[HSE06 hybrid DFT] BaCa2MgSi2O8 in No. 147: formation energy from the elements = -3.10 eV/atom